Calculated properties

Compound	System	Method	Remark	Result
ligand redistribution AlH₂(C₂H₅)(g) + SiH₄(g) → AlH₃(g) + SiH₃CH₂CH₃(g)	-	ωB97M-V//ωB97X-D3(BJ)	not checked against measurements	enthalpy of activation at 298 K (singlet pathway, from separated reactants) 86.3 kJ mol⁻¹
gas-phase protolysis Ir(EtCp)(CO)2 + N2H4 → Ir(NH2NH)(CO)2 + EtCpH	EtCpH: 1-ethylcyclopentadiene	PBE0-D3(BJ)//ωB97X-D3(BJ)	the same calculation in ωB97M-V missed its lab check on activation energies	enthalpy of activation at 298 K (singlet pathway, from separated reactants) 94.7 kJ mol⁻¹
the gas-phase abstraction SnCl4 + GeH3 → SnCl3 + GeH3Cl	-	PBE0-D3(BJ)//ωB97X-D3(BJ)	the same calculation in ωB97M-V missed its lab check on activation energies	enthalpy barrier at 298 K with respect to the free reactants on the doublet potential energy surface -6.9 kJ mol⁻¹
protonolysis reaction GeCl₄(g) + CH₃SH(g) → GeCl₃SCH₃(g) + HCl(g)	-	CCSD(T)//ωB97X-D3(BJ)	the same calculation in ωB97M-V missed its lab check on activation energies; its basis overbinds saddles with such heavy atoms, so the barrier is probably too low	enthalpy of activation at 298 K (singlet pathway, from separated reactants) 103.7 kJ mol⁻¹